DFT results

- AlN(10-10) passivated with a single NH2 on every outermost Al and a single H on every outermost N, etch step *Al + *NH2 + HCl(g) → *Al-Cl + NH3(g) (HCl turning NH2 into NH3), 0.93 nm² cell: r2SCAN+rVV10 Al-Cl distance in the product between the atoms that were meant to bond 3.76 Å